Computed values

B3LYP-D4/C-PCM with 12 explicit outer waters predicts that the Ga(C10H12N2O8)(OH)²⁻ ion in water solution (octahedral, singlet, ligand bound by 2 amine N and 3 carboxyl O; ligand, in any protonation state: ethylenediaminetetraacetate) has a mean Ga–O_carboxyl distance of 1.991 Å, an average Ga–N(amine) bond length of 2.175 Å, a mean bond length ⟨Ga–OH⟩ of 1.872 Å, a hydrogen-bond number N_HB (donor: solute, acceptor: outer waters) of 1 and a number of hydrogen bonds accepted from outer-sphere water molecules of 9.